First-principles data

PF₃/Rh(111), 1.01 nm² surface supercell by optB88-vdW//rev-vdW-DF2 (remark: a forced packing, past saturation) -> average adsorption energy per adsorbate at a coverage of 7.0 nm⁻² (negative if bound) -1.10 eV
N(CH₃)₃-covered Al-terminated θ-CuAl₂(001), 1.46 nm² surface supercell by r2SCAN+rVV10//rev-vdW-DF2 (remark: not checked against measurements) -> average adsorption energy per adsorbate at a coverage of 0.7 nm⁻² (negative if bound) -1.06 eV, average adsorption energy per adsorbate at a coverage of 1.4 nm⁻² (negative if bound) -1.00 eV, average adsorption energy per adsorbate at a coverage of 2.1 nm⁻² (negative if bound) -0.94 eV, average adsorption energy per adsorbate at a coverage of 2.7 nm⁻² (negative if bound) -0.90 eV
NH₃/Mo(111), 1.2 nm² surface supercell by rev-vdW-DF2 -> average adsorption energy per adsorbate at a coverage of 0.8 nm⁻² (negative if bound) -1.09 eV, average adsorption energy per adsorbate at a coverage of 3.3 nm⁻² (negative if bound) -0.98 eV, average adsorption energy per adsorbate at a coverage of 5.8 nm⁻² (negative if bound) -0.86 eV, average adsorption energy per adsorbate at a coverage of 7.5 nm⁻² (negative if bound) -0.74 eV, average adsorption energy per adsorbate at a coverage of 9.2 nm⁻² (negative if bound) -0.62 eV
C₆H₆(ads) on tetragonal MoSi₂(112), Si termination, 1.24 nm² surface supercell by RPBE//rev-vdW-DF2 (remark: not checked against measurements; the surface itself rearranges; at best metastable in rev-vdW-DF2; a forced packing, past saturation; lies above a mixture of thinner and denser layers in rev-vdW-DF2) -> average adsorption energy per adsorbate at a coverage of 2.4 nm⁻² (negative if bound) 1.95 eV
(100) facet of δ-Ni₂Si (b < a < c setting), Ni-terminated, with adsorbed CH₃, 1.05 nm² surface supercell by optB88-vdW//rev-vdW-DF2 (remark: not checked against measurements) -> average adsorption energy per adsorbate at a coverage of 9.6 nm⁻² (negative if bound) -1.72 eV
an adlayer of N(CH3)3 on Cu(111), 0.9 nm² cell by optB88-vdW//rev-vdW-DF2 -> average adsorption energy per adsorbate at a coverage of 1.1 nm⁻² (negative if bound) -0.92 eV, average adsorption energy per adsorbate at a coverage of 2.2 nm⁻² (negative if bound) -0.80 eV
CO/Ru(101̄1), 0.93 nm² surface supercell by optB88-vdW//rev-vdW-DF2 (remark: a forced packing, past saturation) -> average adsorption energy per adsorbate at a coverage of 16.2 nm⁻² (negative if bound) -1.30 eV
overlayer of PF₃ on Al-terminated RuAl(100), 1.07 nm² surface supercell by r2SCAN+rVV10//rev-vdW-DF2 (remark: not checked against measurements) -> average adsorption energy per adsorbate at a coverage of 0.9 nm⁻² (negative if bound) -1.65 eV, average adsorption energy per adsorbate at a coverage of 1.9 nm⁻² (negative if bound) -1.59 eV, average adsorption energy per adsorbate at a coverage of 2.8 nm⁻² (negative if bound) -1.47 eV
CH₃ overlayer on IrAl(110) with both Al and Ir exposed, 1.02 nm² surface supercell by RPBE//rev-vdW-DF2 (remark: not checked against measurements) -> average adsorption energy per adsorbate at a coverage of 9.8 nm⁻² (negative if bound) -1.18 eV, average adsorption energy per adsorbate at a coverage of 10.8 nm⁻² (negative if bound) -1.00 eV, average adsorption energy per adsorbate at a coverage of 11.7 nm⁻² (negative if bound) -0.84 eV
an adlayer of CO on Ru/Si-terminated CsCl-type RuSi(110), 0.97 nm² cell by rev-vdW-DF2 (remark: not checked against measurements; a forced packing, past saturation) -> average adsorption energy per adsorbate at a coverage of 13.4 nm⁻² (negative if bound) -0.83 eV, average adsorption energy per adsorbate at a coverage of 14.4 nm⁻² (negative if bound) -0.67 eV
adlayer of tmeda on Si-terminated CoSi2(111), 1.49 nm² cell, tmeda: tetramethylethylenediamine by r2SCAN+rVV10//rev-vdW-DF2 (remark: not checked against measurements) -> average adsorption energy per adsorbate at a coverage of 0.7 nm⁻² (negative if bound) -1.99 eV, average adsorption energy per adsorbate at a coverage of 1.3 nm⁻² (negative if bound) -1.71 eV, average adsorption energy per adsorbate at a coverage of 2.7 nm⁻² (negative if bound) -1.38 eV
overlayer of NO on Si-terminated TaSi₂(101̄2), 1.53 nm² surface supercell by optB88-vdW//rev-vdW-DF2 (remark: not checked against measurements; the surface itself rearranges; at best metastable in rev-vdW-DF2) -> average adsorption energy per adsorbate at a coverage of 5.2 nm⁻² (negative if bound) -2.60 eV, average adsorption energy per adsorbate at a coverage of 6.5 nm⁻² (negative if bound) -2.53 eV, average adsorption energy per adsorbate at a coverage of 9.2 nm⁻² (negative if bound) -2.26 eV